First-principles data

## Pd₂PtAl in I4/mcm
r²SCAN results
single-crystal elastic constant C11: 308 GPa
single-crystal elastic constant C12: 115 GPa
single-crystal elastic constant C13: 167 GPa
single-crystal elastic constant C33: 269 GPa
single-crystal elastic constant C44: 74.3 GPa
single-crystal elastic constant C66: 27.2 GPa